Simulation summary

PBEsol gives C (space group Fd-3m) (+1.2% uniaxial strain along [111]) a lowest optical-branch frequency at the BZ center (negative for an imaginary mode) of 1270 1/cm, an orientationally averaged electronic relative permittivity ε_r,∞ of 5.815, a mean long-wavelength refractive index of 2.412 and a linear birefringence (e-ray index minus o-ray index) of 0.031. When unstrained C (diamond, Fd-3m) is measured, the electronic permittivity is 5.7 (from n squared) and the refractive index is 2.417 (white light). When unstrained C (graphite, P63/mmc) is measured, the size of the birefringence is 0.5 (single crystal). HSE06 gives Ni2Ge (space group P63/mmc) (+0.5% biaxial strain in the (11-20) plane) a lowest optical-branch frequency at the BZ center (negative for an imaginary mode) of 95.35 1/cm. PBEsol gives velikite (Cu2HgSnS4) a lowest optical-branch frequency at the BZ center (negative for an imaginary mode) of 45.14 1/cm. MACE-MPA-0 (machine-learned potential) gives K3Li2I5 (space group Imm2) a lowest optical-branch frequency at the BZ center (negative for an imaginary mode) of 27.73 1/cm. r²SCAN predicts that Mg2Pb2SnS5 (space group R3m) has a lowest optical-branch frequency at the BZ center (negative for an imaginary mode) of 34.12 1/cm. r²SCAN predicts that chalcopyrite CuGaS2 (space group I-42d) (-2% uniaxial strain along [110]) has a lowest optical-branch frequency at the BZ center (negative for an imaginary mode) of 83.67 1/cm. r²SCAN gives SrPbO2 (space group Pmmn) a lowest optical-branch frequency at the BZ center (negative for an imaginary mode) of 20.85 1/cm, an orientationally averaged electronic relative permittivity ε_r,∞ of 4.485 and a mean long-wavelength refractive index of 2.118. r²SCAN predicts that RbLaTl2I6 (space group R3) has a lowest optical-branch frequency at the BZ center (negative for an imaginary mode) of 21.98 1/cm.